crystal & symmetry & case & theory & remark & result \\
\hline
In3Al4N7 & Imm2, No. 44 & - & r2SCAN & - & unit-cell edge length a 3.257 Å; b lattice parameter 23.46 Å; c-axis lattice parameter 4.546 Å \\
Fr2ThI6 & P-3m1 & (10-10) surface, 14.5 Å film & r2SCAN & - & ionization energy 5.8 eV \\
V4Co5Sb5 & I-4, No. 82 & neutral Sb-on-vanadium antisite defect, 28-atom supercell, referenced to the pure elements & r2SCAN+rVV10 & doubtful: it includes the strain energy of another functional's geometry & formation enthalpy 1.9 eV \\
NbTi3O8 & C2/m & Hf substituting for Ti (site 1 of 2), 1 in 12 & r2SCAN & doubtful & energy of substitution -1.0 eV \\